First-principles data

Formula & Symmetry & Method & Calculated energy gap between occupied and unoccupied states [eV] \\
\hline
cinnabar CdTe & P3121 & rVV10 & 0.049 \\